Calculated properties

When Ni3P (nickel phosphide) (P42/n) is calculated with r²SCAN, the B_0 is 220 GPa. Measurements on Ni3P (schreibersite, I-4) find a bulk modulus of 195 GPa (298 K, isothermal, third-order Birch-Murnaghan fit, powder and single-crystal data, synchrotron XRD compression).
We ran r²SCAN+rVV10 shifted to the HSE06 gap on LiLuP2S6 (C2/c) and found that its direct optical absorption onset E_onset at 1 μm⁻¹ is 4.09 eV, its calculated absorption onset relative to the band gap is 0.30 eV, its direct optical absorption onset E_onset at 10 μm⁻¹ is 4.36 eV, its direct contribution to the absorption coefficient at 589 nm is 0.00 per μm and its η_max of an ideal 0.5 μm thick solar cell (direct transitions only) is 0.0 %.
When La2ZnScS5 (Cmc21) is calculated with r²SCAN, the average atomic basin volume of lanthanum from Bader analysis is 21.0 Å3, the average atomic basin volume of zinc from Bader analysis is 12.2 Å3, the average atomic basin volume of scandium from Bader analysis is 10.5 Å3 and the average atomic basin volume of sulfur from Bader analysis is 25.9 Å3.
We ran r²SCAN on the Mn-Pt-Sn compound Mn2Pt5Sn (Pbam) and found that its average atomic basin volume of manganese from Bader analysis is 10.1 Å3, its average atomic basin volume of platinum from Bader analysis is 18.2 Å3 and its average atomic basin volume of tin from Bader analysis is 14.4 Å3.
When C6H6AgLiN4 (P21/c) is calculated with r²SCAN+rVV10, the energy spacing of the two uppermost valence bands is 0.00 eV.
We ran r²SCAN on Ba7Pt5 (C2/m) and found that its Ba 5d PDOS at E_F (states/eV/Ba atom) is 0.53 and its Pt 5d PDOS at E_F (states/eV/Pt atom) is 0.057.
When La3GaSe2 (Immm) is calculated with r²SCAN+rVV10, the single-crystal elastic constant C44 is 24.6 GPa, the single-crystal elastic constant C55 is 68.5 GPa and the single-crystal elastic constant C66 is 22.8 GPa.
We ran r²SCAN on the Ba-Mg-Zn compound BaMg4Zn9 (I4/mcm) and found that its EFG V_zz (Ba) is -1.83 ×10²¹ V/m², its EFG asymmetry parameter η at the Ba site is 0.00, its abs(C_Q) for Ba is 10.5 MHz, its max. NQR freq. (Ba) is 5.24 MHz, its EFG V_zz (Mg) is -0.73 ×10²¹ V/m² and its EFG asymmetry parameter η at the Mg site is 0.20.
We ran r²SCAN on CrSbSe (P21/c) and found that its average atomic basin volume of chromium from Bader analysis is 12.4 Å3, its average atomic basin volume of antimony from Bader analysis is 28.8 Å3 and its average atomic basin volume of selenium from Bader analysis is 26.4 Å3.
We ran r²SCAN on the La-Ag-Ga compound La6Ag3Ga (P21/m) and found that its La 5d PDOS at E_F (states/eV/La atom) is 0.99, its La 4f PDOS at E_F (states/eV/La atom) is 0.12, its Ag 4d PDOS at E_F (states/eV/Ag atom) is 0.053, its Ga 4s PDOS at E_F (states/eV/Ga atom) is 0.031 and its Ga 4p PDOS at E_F (states/eV/Ga atom) is 0.34.
We ran r²SCAN+U on FeGa2GeO6 (C2/c) and found that its hull distance is 30 meV/atom and its volumetric mass density is 5.66 g/cm^3.
When BiTiAsO5 (P-1) is calculated with r²SCAN+rVV10 shifted to the HSE06 gap, the n at 589 nm along the indicatrix axis 20° from the crystallographic c axis is 2.21, the n (λ = 589 nm, E at 35° to b) is 2.31 and the refractive index n at 49° from [100] (λ = 589 nm) is 2.38.
When Y2HfGe2 (P4/mbm) is calculated with r²SCAN, the hafnium site moment is 0.07 Bohr magnetons.
We ran r²SCAN on the Sr-Pd-Zn compound Sr3Pd4Zn4 (Immm) and found that its ΔH_f is -0.56 eV/atom.
When Sr2Cu3As4 (strontium copper arsenide) (P-4m2) is calculated with r²SCAN, the color coordinate L* is 71, the a* is 1, the CIELAB b* is 1 and the C* value in CIELAB color space is 1.
We ran r²SCAN on the Sc-Co-Ir compound ScCoIr (Imma) and found that its interband contribution to ε_2 at 3 eV is 16 and its interband contribution to ε_2 at 5 eV is 8.7.